Computed values

Compound, Space group, Theory, Remark, Bulk modulus divided by modulus of rigidity, Longitudinal sound velocity [km/s], Transverse speed of sound [km/s], Average sound speed v_avg [km/s], Debye temperature (ΘD) [K], Minimum lattice contribution to the thermal conductivity [W/mK]
Sc₂NiP₂, P6₃/mmc, r2SCAN, "metallic, and in good metals electrons carry most of the heat", 2.00, 6.99, 3.83, 4.27, 501, 1.3